Formula; Case; Functional; Remark; NQCC C_Q for ¹⁷O [MHz]
amorphous InGaZnO4 of low density (4.75 g/cm³); "O atom (bonded to 2 Ga and 1 Zn; 2.90 Å from the defect) at an O vacancy (charge 0; the missing O was bonded to 1 In, 2 Ga and 1 Zn; nearest metals Ga at 1.6 Å, In at 2.1 Å, Ga at 2.2 Å, Zn at 2.5 Å and Ga at 2.9 Å)"; LAK on r²SCAN geometries; "such values missed their lab check; a learned potential made the glass"; 5.25